First-principles data

gas-phase reaction Zr(CH3)2Cp2 → Zr(CH3)2Cp + Cp
functional: a collision-limit estimate on ωB97M(2)//PBE0-D3(BJ) with Lindemann falloff
remark: not checked against measurements
upper bound on the rate constant as log10(k/s⁻¹), 300 °C, 100 Pa N₂: -18.5

gas-phase reaction Zr(N(CH3)2)3Cp → Zr(N(CH3)2)2(CH3N)Cp + CH3
functional: a collision-limit estimate on PBE0-D3(BJ) with Lindemann falloff
remark: not checked against measurements
upper bound on the rate constant as log10(k/s⁻¹), 300 °C, 100 Pa N₂: -10.2

gas-phase reaction Al(CH3CH(CH2)CH3)2(CH2CHCH2) → Al(CH3CH(CH2)CH3)(CH2CHCH2)(CH3) + CH3CHCH2
functional: transition-state theory on r2SCAN-D4//PBE0-D3(BJ) with Lindemann falloff
remark: the same calculation in ωB97M-V missed its lab check on main-group rates; a bond opens before this saddle, over an unknown barrier
upper bound on the rate constant as log10(k/s⁻¹), 300 °C, 100 Pa N₂: 0.4

gas-phase reaction cyclo[CH2CH2CH2CHCH] → cyclo[CH2CHCH2CHCH] + H
functional: a collision-limit estimate on ωB97M-V//PBE0-D3(BJ) with Lindemann falloff
remark: not checked against measurements
upper bound on the rate constant as log10(k/s⁻¹), 300 °C, 100 Pa N₂: -19.8

gas-phase reaction Co2(CO)8 → Co2(CO)7 + CO
functional: a collision-limit estimate on ωB97M(2)//PBE0-D3(BJ) with Lindemann falloff
remark: not checked against measurements; far from the other functionals; a ground state's spin is unsure; the products need a change of spin
upper bound on the rate constant as log10(k/s⁻¹), 300 °C, 100 Pa N₂: -0.1

the gas-phase reaction AlBrCl2 → AlBrCl + Cl
functional: a collision-limit estimate on ωB97M(2)//PBE0-D3(BJ) with Lindemann falloff
remark: not checked against measurements
upper bound on the rate constant as log10(k/s⁻¹), 300 °C, 100 Pa N₂: -29.4

gas-phase reaction Hf(CH3)2Cp2 → Hf(CH3)2Cp + Cp
functional: a collision-limit estimate on ωB97M(2)//PBE0-D3(BJ) with Lindemann falloff
remark: not checked against measurements
upper bound on the rate constant as log10(k/s⁻¹), 300 °C, 100 Pa N₂: -19.9

gas-phase reaction CF2CCHCCF → CFCCHCCF + F
functional: a collision-limit estimate on ωB97M-V//PBE0-D3(BJ) with Lindemann falloff
remark: not checked against measurements
upper bound on the rate constant as log10(k/s⁻¹), 300 °C, 100 Pa N₂: -24.2

gas-phase reaction cyclo[C(CH2CH3)CH2CH2CH2CH2CH] → cyclo[C(CH2)CH2CH2CH2CH2CH] + CH3
functional: a collision-limit estimate on ωB97M(2)//PBE0-D3(BJ) with Lindemann falloff
remark: not checked against measurements
upper bound on the rate constant as log10(k/s⁻¹), 300 °C, 100 Pa N₂: -10.4

gas-phase reaction cyclo[C(CH2CH3)(SiCl3)CHCHCHCH] → cyclo[C(SiCl3)CHCHCHCH] + C2H5
functional: a collision-limit estimate on CCSD(T)//PBE0-D3(BJ) with Lindemann falloff
remark: not checked against measurements
upper bound on the rate constant as log10(k/s⁻¹), 300 °C, 100 Pa N₂: -5.9

the gas-phase reaction CH3N(CH3)CHCH2 → CH3NCHCH2 + CH3
functional: a collision-limit estimate on r2SCAN-D4//PBE0-D3(BJ) with Lindemann falloff
remark: not checked against measurements
upper bound on the rate constant as log10(k/s⁻¹), 300 °C, 100 Pa N₂: -4.2

the gas-phase reaction TiCpCl3 → TiCpCl2 + Cl
functional: a collision-limit estimate on ωB97M-V//PBE0-D3(BJ) with Lindemann falloff
remark: not checked against measurements
upper bound on the rate constant as log10(k/s⁻¹), 300 °C, 100 Pa N₂: -13.2

gas-phase reaction BH3 → BH2 + H
functional: a collision-limit estimate on CCSD(T)//PBE0-D3(BJ) with Lindemann falloff
remark: not checked against measurements
upper bound on the rate constant as log10(k/s⁻¹), 300 °C, 100 Pa N₂: -28.3

gas-phase reaction cyclo[C(O)CH2CHCHCHCHCHCH] → cyclo[C(O)CHCHCHCHCHCHCH] + H
functional: a collision-limit estimate on r2SCAN-D4//PBE0-D3(BJ) with Lindemann falloff
remark: not checked against measurements; a species has a lower, rearranged form
upper bound on the rate constant as log10(k/s⁻¹), 300 °C, 100 Pa N₂: -13.9

gas-phase reaction Hdmap → CH3NCH2CH(CH3)OH + CH3, Hdmap: 1-dimethylamino-2-propanol
functional: a collision-limit estimate on r2SCAN-D4//PBE0-D3(BJ) with Lindemann falloff
remark: not checked against measurements
upper bound on the rate constant as log10(k/s⁻¹), 300 °C, 100 Pa N₂: -6.4

gas-phase reaction WOBr → WBr + O
functional: a collision-limit estimate on ωB97M-V//PBE0-D3(BJ) with Lindemann falloff
remark: not checked against measurements
upper bound on the rate constant as log10(k/s⁻¹), 300 °C, 100 Pa N₂: -54.2